{"compound": "BaSrTi2O6 (BST50)", "space_group": "Cm", "system": "N_O center (site 4 of 4), 8.33% N", "method": "DFT (PBE)", "cell parameter a [Å]": 5.699, "cell length b [Å]": 5.672, "unit-cell edge length c [Å]": 7.987, "average nearest-neighbor distance at the doped site [Å]": 2.052, "volume change per atom [%]": 0.617}